Calculated properties

formula & space group & theory & bulk modulus [GPa] \\
\hline
monoclinic Ag$_2$ZnSiSeTe$_3$ & Cm & DFT-PBEsol & 52 \\
Hg4ZnSe4Te & Imm2 & Stillinger-Weber (force field) & 53 \\